Computed values

formula; symmetry; method; ρ [g/cm^3]; formation energy with respect to competing phases [meV/atom]; cohesive energy (E_coh) [eV per atom]
O3-NaCrO2; R-3m; r²SCAN+rVV10; 4.44; -151; 4.98